Computed values

compound, space group, case, method, remark, result
Nb, Im-3m, "free-standing 1.54 nm diameter [110] nanowire, 48 atoms per repeat, 300 K, current along the wire", RPBE on rescaled r2SCAN geometries, "not checked against measurements; functionals differ widely on its moments; its moments gain little, and may vanish with more k-points", ballistic conductance (Fermi level shifted by -0.2 eV) 14.2 G₀; ballistic conductance (Fermi level shifted by -0.1 eV) 13.7 G₀; ballistic conductance (Fermi level shifted by +0.1 eV) 14.4 G₀; ballistic conductance (Fermi level shifted by +0.2 eV) 11.3 G₀
molybdenum interstitial in amorphous Ta3N5, -, mean over cells' lowest sites, r2SCAN+rVV10 on r2SCAN geometries, "not checked against measurements; a learned potential made the glass; charge or spin leaves the guest in some cells; a charge between them is left out, as it didn't stay on the guest", transition level above valence band (+2/0) 1.42 eV
gaseous Rh(thd)(CO)2, -, "name: dicarbonyl(2,2,6,6-tetramethyl-3,5-heptanedionato)rhodium", G0W0@ωB97X-D3(BJ)//ωB97X-D3(BJ), not checked against measurements, "binding energy of occupied level 13 (counted from the highest, with levels of like energy grouped) 13.3 eV; binding energy of occupied level 14 (counted from the highest, with levels of like energy grouped) 13.7 eV; binding energy of occupied level 15 (counted from the highest, with levels of like energy grouped) 13.7 eV; binding energy of occupied level 16 (counted from the highest, with levels of like energy grouped) 14.1 eV; binding energy of occupied level 17 (counted from the highest, with levels of like energy grouped) 14.2 eV; binding energy of occupied level 18 (counted from the highest, with levels of like energy grouped) 14.4 eV"
cubic Y2O3, Ia-3, "point defect Si_Y, on the Y site with 6 O neighbours at a mean 2.28 Å, net spin 0 μB at charge +1 and 1 μB at charge 0", hybrid DFT (HSE06), one charge is never the lowest (negative U); the host also self-traps holes; such energies were too low in their lab check, vertical emission energy if radiative (hole capture at charge 0) 3.79 eV
amorphous indium-zinc oxide (1:1 In:Zn), -, "O atom (bonded to 1 In and 3 Zn; 3.75 Å from the defect) at an O vacancy holding one H (charge +1; as H on metal; the missing O was bonded to 1 In and 3 Zn; nearest metals Zn at 2.0 Å, In at 2.2 Å, Zn at 2.3 Å, In at 3.0 Å and Zn at 3.1 Å)", LAK on r2SCAN geometries, such values missed their lab check; a learned potential made the glass; includes a lasting rearrangement of the glass, quadrupole coupling C_Q of ¹⁷O 1.98 MHz
zinc-blende SiGe, -, "(Ga_Si–H_i) defect complex, an ordered alloy, net spin 1 μB at charge -1 and 0 μB at charge -2, in a metastable form at charge -1", HISS, "one charge is never the lowest (negative U); the pair isn't bound at some charges; other motions may carry the capture; such barriers missed their lab check, and real ones can be far lower", Marcus capture barrier (hole capture at charge -2) 0.25 eV
diamond cubic Si, Fd-3m, "As on Si's site next to interstitial N, net spin 0 μB at charge +2 and 1 μB at charge +1", HSE06 + one-dimensional multiphonon theory, "one charge is never the lowest (negative U); the pair isn't bound at some charges; such values missed their lab check badly, and real capture can be far faster", direct multiphonon capture cross-section at 300 K (hole capture at charge +1) 9.1e-17 cm²; direct multiphonon capture cross-section at 150 K (hole capture at charge +1) 3.7e-17 cm²; direct multiphonon capture cross-section at 450 K (hole capture at charge +1) 1.2e-16 cm²; direct multiphonon capture coefficient at 300 K (hole capture at charge +1) 1.4e-09 cm³/s; activation energy of the capture cross-section near 300 K (hole capture at charge +1) 0.02 eV
reaction Al(N(CH3)2)3* → Al(N(CH3)2)2* + N(CH3)2* on Al-terminated θ-CuAl2(001) precovered with 2.2 hfac per nm², -, "1.83 nm² cell, hfac: hexafluoroacetylacetonate", rev-vdW-DF2, "this method missed its lab check on clean surfaces' barriers; the layer has a lower arrangement that the search missed; the surface itself rearranges; the layer rearranges into a higher form than its reference, and a lower one may exist; the search may have missed a lower arrangement of the layer", energy of the transition state relative to the gas-phase reactant 0.32 eV
a-In–Ga–Zn–O with cation ratio In:Ga:Zn = 1:3:2, -, "O atom (neighbours Ga at 1.82 Å (which has 3 O), Ga at 1.89 Å (4 O), Zn at 2.00 Å (3 O); 2.74 Å from the defect) with the most spin in its sphere at an O vacancy with one H 4.2 Å away (charge 0; as H on metal; the missing O was bonded to 2 In and 1 Ga; the metals nearest to the vacant site are Ga at 1.9 Å, Zn at 1.9 Å, Zn at 2.3 Å, In at 3.1 Å and Ga at 3.8 Å)", DFT (r2SCAN), not checked against measurements; a learned potential made the glass; this form is never the stable one in HSE06, isotropic ¹⁷O hyperfine coupling -69.0 MHz; principal ¹⁷O hyperfine value (smallest in size) -48.0 MHz; principal ¹⁷O hyperfine value (middle in size) -49.0 MHz; principal ¹⁷O hyperfine value (largest in size) -111 MHz
cleavage of the Si–H bond in Si(SiH3)2(OH)-H (Si cluster model) by aqueous NH2O⁻, -, "3 further explicit waters, etchant at 1 mol/L, associative path", PBE0-D3(BJ)/SMD//B3LYP-D4, this method missed its lab check; the change with temperature is unreliable, "log10 of the Eyring rate per bond in s⁻¹ (80 °C, 1 mol/L of etchant) 4.5"
"wurtzite AlN with Mg and Hf substituting for 12.5% and 12.5% of all cations, respectively, and occupying entire [0001] cation columns", -, "stress-free, Al36Mg6Hf6N48 cell, lowest unconstrained path found for polarization reversal in 48 formula units", r2SCAN+rVV10, -, volume per cation site (at the transition state) 22.46 Å³; c/a ratio (at the transition state) 1.550; theoretical band gap (at the transition state) 3.62 eV
one Br atom on free-standing single-layer 1H-MoS2 bearing one top-face O-for-S substitution, -, at the transition state for passing through, RPBE-D3(0) on r2SCAN+rVV10 geometries, bonds of the sheet break open; new bonds form within the sheet, net spin moment 1 μB
the transition state of the gas-phase ligand exchange RhCl(CO)2 + GeH4 → RhH(CO)2 + GeH3Cl, -, "singlet path, step 1 of 2", ωB97X-D3(BJ), -, Rh-Cl distance (bond that the reaction breaks) 2.30 Å; Rh-Cl Mayer bond order (bond that the reaction breaks) 0.80; Ge-H distance (bond that the reaction breaks) 1.99 Å; Ge-H Mayer bond order (bond that the reaction breaks) 0.24; Rh-H distance (bond that the reaction forms) 1.60 Å; Rh-H Mayer bond order (bond that the reaction forms) 0.69
amorphous In-Zn oxide (In:Zn = 2:1), -, "Zn atom (bonded to 4 O at 1.90 to 2.09 Å) (the higher in coupling of 2 such), defect-free, quenched sample 7", LAK on r2SCAN geometries, such values missed their lab check; a learned potential made the glass, quadrupole coupling C_Q of ⁶⁷Zn -21.2 MHz
hexagonal La2O3, P-3m1, "(Sr_La–Zr_La) defect complex, charge 0", DFT (r2SCAN), -, Bader charge of O (mean over 2 atoms 4.0 Å from the defect's centre) -1.42 e; Bader charge of O (one atom 4.1 Å from the defect's centre) -1.43 e; Bader charge of O (one atom 4.7 Å from the defect's centre) -1.45 e; Bader charge of La (mean over 2 atoms 5.1 Å from the defect's centre) 2.08 e; Bader charge of O (one atom 5.2 Å from the defect's centre) -1.37 e
NiSi, Pnma, "Os migration by the vacancy mechanism, on Ni's site, paired with a vacancy of Ni, axes b < a < c", optB86b-vdW on r2SCAN geometries, not checked against measurements, solute-vacancy binding energy (positive if they attract) 0.12 eV
α-Al2O3, R-3c, "(Ge_Al–Mg_Al) defect complex, in its lowest form at each charge", HSEsol, the supercell may bias an open shell's anisotropy; not checked against measurements, "lowest principal value of the elastic dipole (positive if it expands the crystal) (charge +1, Fermi level at the valence band top) 5.5 eV; middle principal value of the elastic dipole (positive if it expands the crystal) (charge +1, Fermi level at the valence band top) 9.3 eV; highest principal value of the elastic dipole (positive if it expands the crystal) (charge +1, Fermi level at the valence band top) 16.2 eV"
"free-standing HfO2 slab (parent phase: antipolar orthorhombic Pbca, orientation: (001), cation layers: 6)", -, "indexed on a 10.0 × 5.2 × 5.0 Å cell, bare, doped with 2 Y for Hf and 1 O vacancy per 52 Å² cell, dopants in the outermost cation layer", LDA on r2SCAN+rVV10 geometries, the same calculation in r2SCAN+rVV10 missed its lab check; includes a rearrangement of a face with the dopants in the middle, segregation energy from the film's middle (negative if favorable) -0.571 eV per Y
"O-deficient, Ho-doped monoclinic ZrO2 (P21/c), 18.8% of cation sites holding Ho and 4.69% of O sites empty for charge neutrality", -, "stress-free, one quasi-random Zr26Ho6O61 cell", r2SCAN+rVV10, not checked against measurements, mean optical permittivity 4.65
TiSi2, P6222, "C40 structure, in shear on (11-21) along [-12-1-3], other stresses relaxed", DFT-PBEsol, -, true shear stress (at 1.4% shear strain) 1.65 GPa; true shear stress (at 3.5% shear strain) 4.07 GPa; true shear stress (at 7% shear strain) 7.79 GPa; true shear stress (at 10.5% shear strain) 10.7 GPa; true shear stress (at 14% shear strain) 12.5 GPa; true shear stress (at 17.5% shear strain) 13.7 GPa
polar o-HfO2 with 12.5% of the cations replaced by Sc and 3.12% of the O sites left vacant as compensation, -, "(111) film at +2% biaxial strain, one quasi-random Hf28Sc4O62 cell, uniform polarization reversal with the polar and spacer layers swapping roles", HSE06 on r2SCAN+rVV10 geometries, -, theoretical band gap (at the transition state) 5.48 eV
Ti2AlN, P63/mmc, "B trapped at a vacancy of Ti, B next to 4 Al and 5 Ti, one Al atom moved from its own site to a site of Ti, including the vacancy's formation, B taken from B2H6 with release of H2, removed Ti referred to the pure element", DFT (r2SCAN), not checked against measurements, solution energy (without zero-point energy) 4.34 eV; solution energy (with zero-point energy) 3.94 eV
N out-diffusion at Al-terminated Al3Ti(110), -, "the most weakly bound atom of an adsorbed layer of 5.7 N atoms/nm² (4 per cell), with the others left on the surface, from its most stable site up to 2.15 Å deep to that on the surface", BEEF-vdW + harmonic transition-state theory on rescaled rev-vdW-DF2 geometries and vibrations, not checked against measurements, log10 of the rate constant in s⁻¹ (200 °C) 10.2; log10 of the rate constant in s⁻¹ (300 °C) 10.7; log10 of the rate constant in s⁻¹ (400 °C) 11.0
wurtzite GaN, P63mc, "(In_Ga–Mn_Ga) defect complex, charge 0, spin 2, about Cs symmetry, nucleus: Mn with 4 N at 1.92 to 2.03 Å, part of the defect and with the most spin", PBEsol on HSE06 geometries, not checked against measurements, quadrupole coupling eQVzz/h of ⁵⁵Mn 39.4 MHz
surface reaction RhCl(CO)2(ads) → Rh(CO)2(ads) + Cl(ads) on Al/Rh-terminated RhAl(110) initially covered with CH3CH(CH2)CH3 at 3.0 per nm², -, 1.01 nm² cell, harmonic transition-state theory on rev-vdW-DF2, "this method missed its lab check on clean surfaces' barriers; may be too fast, as any rise to the separated fragments isn't counted", "log10 of the forward rate constant in s⁻¹ (200 °C) 12.6; log10 of the forward rate constant in s⁻¹ (300 °C) 12.8; log10 of the forward rate constant in s⁻¹ (400 °C) 13.0; log10 of the reaction probability per collision from the gas (300 °C, if the layer doesn't block it) 0.0"
bond scission of adsorbed CHCHCHCHCH that gives CHCHCHCH* and CH* on the Al-terminated (10-11) surface of Ni2Al3, -, -, rev-vdW-DF2, not checked against measurements, reaction energy (each species adsorbed separately) -0.60 eV
1L AlS (GaSe type) on polar 1L Ga2S3 (α-In2Se3 type), -, "1×1 on 1×1 cells, the polar layer strained to fit, the polar layer's dipole away from GaSe-type AlS, which lies on its sixfold side", rev-vdW-DF2 with spin-orbit coupling, not checked against measurements, theoretical band gap 1.24 eV
gaseous LaCp2Br⁺, -, "doublet, cation of: bromobis(cyclopentadienyl)lanthanum", ωB97X-D3(BJ), -, shortest La-C distance (center to ligand) 2.698 Å; longest La-C distance (center to ligand) 2.966 Å; La-Br distance 2.730 Å; smallest Br-La-Cp angle 91 degrees; largest Br-La-Cp angle 117 degrees; Cp-La-Cp angle 126 degrees
bare (-111) surface of monoclinic ZrO2, -, "reaction SiH(NMe2)3 → SiH(NMe2)2* + NMe2* (dissociative adsorption), 1.33 nm² cell", rev-vdW-DF2//r2SCAN+rVV10, not checked against measurements, "adsorption energy before reaction (negative if bound) -1.54 eV; reaction energy (from the separated reactants to the product) -1.66 eV; reaction energy (from the separated reactants to the product, at the best site found) -2.07 eV"
fcc Ir Σ7(321)[-111] symmetric tilt GB with Ta solute, -, 1.21 solute atoms per nm², DFT-PBEsol, the same calculation in r2SCAN missed its lab check, segregation energy from its most stable site in bulk Ir (negative if bound) (most stable site) -0.19 eV
gas-phase dissociation PMe2(NEtMe)⁺ → PMe(NEtMe)⁺ + CH3, -, -, ωB97M-V//ωB97X-D3(BJ), not checked against measurements, dissociation energy at 0 K 1.92 eV
perovskite CaTiO3 with 1 La_Ca and 1 Na_Ca substitutions in 8 formula units, -, "lowest arrangement found, stress-free, space group Pm, pseudocubic axes a ≤ b ≤ c", PBEsol on r2SCAN+rVV10 geometries, this method missed its lab check, optical permittivity along a 6.27; optical permittivity along b 6.14; optical permittivity along c 6.16